r2SCAN with semicore states run on a-InGaZnO4 (low density, 4.75 g/cc), Ga atom (bonded to 4 O at 1.81 to 1.89 Å) (the lower in coupling of 2 such), pristine, quenched model 7 (remark: such values missed their lab check; a learned potential made the glass) finished: ⁷¹Ga quadrupole coupling constant (C_Q) = -18.4 MHz
r2SCAN+SOC + Boltzmann transport with a constant mean free path run on Al2BaGe2 (space group I4/mmm), r2SCAN-relaxed structure (remark: the same calculation in r2SCAN missed its lab check) finished: ordinary Hall coefficient for B ∥ a and ωcτ ≪ 1 at 295 K (RH < 0 for electrons) = 22.5 ×10⁻¹⁰ m³/C, RH (ordinary, B → 0, B ∥ c, T = 295 K, negative if electron-like) = -5.46 ×10⁻¹⁰ m³/C, direction-averaged initial slope dρ_H/dB of the ordinary Hall resistivity at 295 K (negative if electron-like) = 13.2 ×10⁻¹⁰ m³/C
r2SCAN-D4//ωB97X-D3(BJ) run on gas-phase reaction C6H5NH2 + SiH(NH2)3 → H2 + Si(NH2)3(NHC6H5), second reactant: a molecular model of a hydride on nitride; surface modeled: silicon nitride (remark: not checked against measurements) finished: reaction enthalpy ΔHr (298 K) = -71.0 kJ/mol
r²SCAN run on missing oxygen atom in amorphous In-Ga oxide with an In-to-Ga atomic ratio of 1:5, 180-atom supercell, sample 1, EF at the CBM, referenced to ½O2 (remark: a learned potential made the glass; not checked against measurements) finished: sum of the lowest formation energy and the long-range migration barrier, charge +2 = 4.21 eV
transition-state theory on rev-vdW-DF2//r2SCAN+rVV10 run on amorphous SiO2 with 4.1 OH per nm², reaction O-H* + CoCp2 → O-Co(C5H5)* + CpH (CoCp2 = bis(cyclopentadienyl)cobalt) at a full inhibitor layer of (dimethylamino)trimethylsilane (bound by SiMe3(NMe2) + H* → SiC3H9* + C2H7N; 2.8 per nm²), less one molecule per cell,, 1.45 nm² cell, gas at 10 Pa (remark: not checked against measurements; one patch of a glass that a learned potential made; the slab has a lower form; with estimated vibrations) finished: log10 of the net rate per site in s⁻¹ at 150 °C, ignoring competing reactions = -12.7, log10 of the net rate per site in s⁻¹ at 250 °C, ignoring competing reactions = -10.6, log10 of the net rate per site in s⁻¹ at 350 °C, ignoring competing reactions = -9.1
PBEsol on r2SCAN+rVV10 geometries run on shorted FeCAP made of (001)-oriented Pca21 Hf0.5Zr0.5O2 and W(110) electrodes, 8 cation planes thick, ordered alloy, bcc W strained to fit the film, abrupt single-domain model, polarization counted from cubic fluorite, with 1 O removed for each outermost cation at its top interface (remark: not checked against measurements; such voltages were far off in lab checks, mostly with the wrong sign) finished: built-in voltage (ΦBn,top − ΦBn,bottom)/q at D = 0 = -0.60 V
r²SCAN run on amorphous In-Ga-Zn oxide (In:Ga:Zn = 4:2:3), O atom (bonded to 1 In and 2 Ga; 3.60 Å from the defect) at interstitial H (charge -1; as H on metal; nearest metals Zn at 1.6 Å, Zn at 2.0 Å, Ga at 2.5 Å, In at 3.2 Å and In at 3.2 Å) (remark: not checked against measurements; a learned potential made the glass; usually not the lowest form at this charge; without the cell's charged background, about 0.2 eV higher per unit of positive charge; with the core hole its sign may differ) finished: initial-state O 1s core-level binding energy shift relative to the O average in the defect-free film = 0.11 eV, ΔEB(O 1s, initial state) with respect to the same site in the defect-free cell = 0.00 eV
r2SCAN+rVV10 run on α-AlF3(01-12) at the pentacoordinated surface site, top Al atom (originally bonded to 5 F) carrying 1 acnac (the surface has 1 F fewer; acnac = 4-iminopent-2-en-2-olate), surface unit cell of 1.92 nm² finished: Bader charge of the Al atom = 2.64 e, Σq_Bader over the ligands = -0.77 e, outward displacement of the Al atom = 0.24 Å, shortest surface bond of the Al atom = 1.79 Å, residual coordination number of the Al atom to the surface = 5
HSE06-D3(BJ)//r2SCAN+rVV10 run on a-GaF3, reaction Ga* + 3 F* + 2 Hhfac(g) → Ga vacancy + GaF(hfac)2(g) + 2 HF(g) at a top Ga atom (originally bonded to 5 F), surface unit cell of 1.39 nm² (remark: r2SCAN+rVV10 missed its lab check on which materials etch; one site of one small amorphous model) finished: overall reaction energy, normalized per atom removed = 1.79 eV
optB88-vdW//rev-vdW-DF2 run on Ta(C2H5)(CH3)3Cl adsorbed on Al-terminated Al3Ta(110) (remark: the same calculation in rev-vdW-DF2 missed its lab check) finished: reaction energy to form it from solid tantalum and gaseous CH4, HCl and H2 = 1.83 eV
r2SCAN ΔSCF on r2SCAN+rVV10 geometries run on TiN(111) slab capped by a complete O plane in place of the next N plane, with one O–H bond per three capping O atoms, F atom (bonded to Hf) of intact adsorbed HfF4, adsorption density 1.08 nm⁻² (remark: not checked against measurements; an idealized termination; the hole is probably overscreened in this small cell; a charge-transfer final state, so the main line may lie higher) finished: F 1s XPS chemical shift referenced to F bonded to Hf in the free HfF4 molecule after addition of the adsorbate-free surface's work function = -3.78 eV, electronic relaxation part of the work-function-corrected fluorine 1s XPS shift vs. F attached to Hf in HfF4 vapour (Φ of the adsorbate-free surface added) = -1.53 eV
RPBE//rev-vdW-DF2 run on decomposition of adsorbed CHCHCCH to adsorbed CHCHC and adsorbed CH on Al-terminated θ-CuAl2(001) finished: Ea from the adsorbed reactant = 1.38 eV
r2SCAN+rVV10 run on Cu2O(100) with 5.6 bridging OH per nm² (a model of copper's native oxide), carrying the product of O-H* + RuO4 → O-RuO3(OH)*, reaction RuO3(OH)* + H2 → RuHO3* + H2O, 1.43 nm² surface unit cell (remark: not checked against measurements; a higher saddle may lie on the way; a lower path may exist; a spin crossing wasn't calculated; its electronic state is in doubt; the precursor's own reaction is doubtful) finished: surface reaction barrier starting from the adsorbed state = 1.28 eV, apparent activation energy relative to the separated reactants = 1.18 eV
rev-vdW-DF2//r2SCAN+rVV10 run on atomic Cl on the β-Si3N4(10-10) surface carrying 4.5 NH2 and 4.5 NH per nm², 0.76/nm² coverage (remark: not checked against measurements) finished: ΔE_ads (negative means binding) = -1.95 eV, Ead referenced to 0.5 Cl2 = -0.54 eV
harmonic transition-state theory on optB88-vdW//rev-vdW-DF2 run on splitting of surface-bound SiClI3 into surface-bound SiClI2 and one iodine adatom on the silicon/titanium-terminated (131) face of C54 TiSi2 (a-axis shortest, c-axis longest) (remark: the same calculation in rev-vdW-DF2 missed its lab check on barriers; it probably has a faster way to split; no saddle, as the path falls straight to the products; a reactant or product has no intact minimum) finished: common logarithm of the rate constant of the back reaction in s⁻¹ per site, at 300 °C and unit coverages = 1.4
ωB97M-V/SMD//B3LYP-D4 run on first transition state in the aqueous cleavage of the Si-H bond of Si(NH2)3-H (a cluster model of hydrogen-rich nitride or polysilazane) by OH⁻, 3 further explicit waters, etchant at 1 mol/L, associative path; at this point: Si-O forms and H transfer finished: Wiberg bond index of the Si–H bond to the leaving group = 0.83, intrinsic atomic orbital partial charge on the central silicon atom = 1.48 e, IAO charge on the leaving H = -0.24 e, Wiberg bond order (WBO) of the forming silicon–oxygen bond = 0.23